Computed values

r2SCAN+rVV10 run on C₃H₅N₅O (space group P2₁/c, no. 14) finished: avg. Bader charge (C) = 1.84 e, avg. Bader charge (H) = 0.51 e, avg. Bader charge (O) = -1.28 e, avg. Bader charge (N) = -1.36 e
r2SCAN meta-GGA run on Ho2CdGe2 (space group P4/mbm) finished: avg. Bader charge (Ho) = 1.49 e, avg. Bader charge (Cd) = -0.38 e, avg. Bader charge (Ge) = -1.30 e